{"formula": "antipolar o-HfO₂ (001) film (Pbca, freestanding, 6 cation layers thick)", "case": "Miller indices referred to a 10.0 × 5.2 × 5.0 Å cell, under -3% biaxial strain, clean surfaces", "xc": "r²SCAN+rVV10", "remark": "this method missed its lab check", "cation interlayer relaxation Δd_1,2 vs. bulk (counted from the surface inward, top and bottom averaged) [%]": -1.1, "cation interlayer relaxation Δd_2,3 vs. bulk (counted from the surface inward, top and bottom averaged) [%]": 0.1, "cation interlayer relaxation Δd_3,4 vs. bulk (counted from the surface inward, top and bottom averaged) [%]": 0.0}
{"formula": "isolated slab with 8 metal-atom layers built from bulk ferroelectric Pca21 ZrO₂ in the (011) orientation", "case": "polarization along c, 1 F⁻ adsorbed on the positive surface and 1 H⁺ on the negative surface per 38 Å² cell", "xc": "r²SCAN+rVV10", "remark": "not checked against measurements", "expansion (+) or contraction (−) of the 1–2 cation layer spacing relative to bulk (numbering starts at the face the polarization points toward) [%]": -22.0, "expansion (+) or contraction (−) of the 2–3 cation layer spacing relative to bulk (numbering starts at the face the polarization points toward) [%]": 10.8, "expansion (+) or contraction (−) of the 3–4 cation layer spacing relative to bulk (numbering starts at the face the polarization points toward) [%]": -3.3, "expansion (+) or contraction (−) of the 4–5 cation layer spacing relative to bulk (numbering starts at the face the polarization points toward) [%]": 2.7, "expansion (+) or contraction (−) of the 5–6 cation layer spacing relative to bulk (numbering starts at the face the polarization points toward) [%]": -2.5, "expansion (+) or contraction (−) of the 6–7 cation layer spacing relative to bulk (numbering starts at the face the polarization points toward) [%]": 4.9}
{"formula": "a free-standing (011) film of 4 cation layers cut from monoclinic (P21/c) Hf0.5Zr0.5O2", "case": "Hf and Zr in alternate planes, bare", "xc": "r²SCAN+rVV10", "remark": "this method missed its lab check", "cation interlayer relaxation Δd_1,2 vs. bulk (counted from the surface inward, top and bottom averaged) [%]": -21.6, "cation interlayer relaxation Δd_2,3 vs. bulk (counted from the surface inward, top and bottom averaged) [%]": 12.5}